crystal, symmetry, method, remark, result
Au2Ag4Pd, "Cmmm, #65", DFT-r2SCAN, elastically unstable, elastic constant (C44) -13.3 GPa; elastic constant (C55) 45.4 GPa; elastic constant (C66) 27.2 GPa
TaAgTeO6, "P-31c, #163", r2SCAN shifted to the HSE06 gap, -, refractive index at long wavelengths 2.03; electronic permittivity 4.11; refractive index at 589 nm 2.11; birefringence at long wavelengths 0.132; birefringence at 589 nm 0.165; onset of direct absorption at 1 per μm 2.51 eV
ZnTeO4, Pbcn, DFT-r2SCAN, -, electron mass (along b) 0.33 m_e; electron mass (along c) 0.35 m_e; electron mass (along a) 0.50 m_e
Pt6CoCr, "P4/mmm, #123", DFT-r2SCAN, -, nearest neighbours (Co–Pt) 2.73 Å; nearest neighbours (Pt–Pt) 2.73 Å; nearest neighbours (Cr–Pt) 2.74 Å
C4H4Cl6Ga2N2, P21/c, r2SCAN+rVV10, -, hole mass (at 20° from c) 4.7 m_e; hole mass (along b) 7.5 m_e; hole mass (at 20° from the normal to the bc plane) 10 m_e
GaZr4C2As, "P-6m2, #187", DFT-r2SCAN, -, absorption of a small sphere in water (400 to 700 nm) 14 μm²/μm³; absorption of a small sphere in water (700 to 1350 nm) 6.4 μm²/μm³
Au3Mg2Y, "P-3m1, #164", DFT-r2SCAN, -, shear modulus 28.6 GPa; Young's modulus 77.1 GPa; Poisson ratio 0.35; density 10.2 g/cm³; hydrostatic bulk modulus 82.6 GPa; universal anisotropy index 1.1
MnSmB4, "Pbam, #55", DFT-r2SCAN, -, mean Bader basin volume (Sm) 14.8 Å³; mean Bader basin volume (Mn) 9.9 Å³; mean Bader basin volume (B) 9.1 Å³
In8NiMg2, "P4/mmm, #123", DFT-r2SCAN, -, colour CIELAB (L*) 93; colour CIELAB (a*) 0.00; colour CIELAB (b*) 0.00; colour CIELAB (C*) 1
Nd5Cu5O13, P2/m, DFT-r2SCAN, -, shear modulus 70.0 GPa; Young's modulus 184 GPa; Poisson ratio 0.31; density 7.69 g/cm³; hydrostatic bulk modulus 162 GPa; universal anisotropy index 0.41
In2PdTi, "P4/mmm, #123", DFT-r2SCAN, -, states at the Fermi level per eV per atom of its element (Ti 3d) 0.96; states at the Fermi level per eV per atom of its element (Pd 4d) 0.16; states at the Fermi level per eV per atom of its element (In 5s) 0.014; states at the Fermi level per eV per atom of its element (In 5p) 0.21
Ag9Ge2O8(NO3), P1, DFT-r2SCAN, -, volume 14.4 Å³ per atom